Calculated properties

BaBi2O4 (space group C2/m), sheet, 2 layers by HISS+SOC => electron affinity 1.6 eV
InGa2Al2P5 (space group Cm), (010) surface, 5.9 Å film by DFT-HSE06 => electron affinity 4.8 eV